DFT results

With DFT (r2SCAN), we obtain for NbS2Cl2 [C2/m] a magnetic moment of 0.00 μ_B/atom.
Calculations on RbTl2BS3 [P2_1/m] with r2SCAN+rVV10 yield a magnetic moment of 0.00 μ_B/atom.
With hybrid DFT (HSE06), we obtain for BaGaSnH [P3m1] a magnetic moment of 0.00 μ_B/atom.
Calculations on Zr2NH [P3m1] with DFT (PBEsol) yield a magnetic moment of 0.00 μ_B/atom.
Calculations on PbTiF6 [F-43m] with DFT (r2SCAN) yield a magnetic moment of 0.00 μ_B/atom.
With r2SCAN+rVV10, we obtain for ordered K0.5Li1.5Se [Pmn2_1] a magnetic moment of 0.00 μ_B/atom.
Calculations on BaCeCl6 [R-3] with DFT (r2SCAN) yield a magnetic moment of 0.00 μ_B/atom.
With DFT (r2SCAN), we obtain for NaCrSnS4 [Pm] a magnetic moment of 0.00 μ_B/atom.
Calculations on PrGaSb2 [C222_1] with r2SCAN+rVV10 (remark: 4f moments left out) yield a magnetic moment of 0.00 μ_B/atom.
With r2SCAN+rVV10, we obtain for Lu2ZrSb2 [Pnma] a magnetic moment of 0.00 μ_B/atom.
With r2SCAN+rVV10, we obtain for Bi4HgSe7 [C2/m] a magnetic moment of 0.00 μ_B/atom.
With r2SCAN+rVV10, we obtain for Li3YI6 [C2] a magnetic moment of 0.00 μ_B/atom.